Task: estimate the DD-PBE0 on HSE06 geometries result for Ag on Al's site in wurtzite AlN (space group P63mc) (charge +1, spin 3/2, about C3v symmetry, nucleus: N with 3 Al at 1.88 to 1.90 Å and 1 Ag at 2.12 Å, 2.12 Å from the atom with the most spin, mean of 3 alike).
Answer: isotropic ¹⁴N hyperfine coupling a 5.53 MHz, axial ¹⁴N hyperfine coupling b (A∥ = a + 2b) 7.63 MHz, quadrupole coupling eQVzz/h of ¹⁴N 4.36 MHz and net spin on the atom (in its Voronoi cell) 0.521 electrons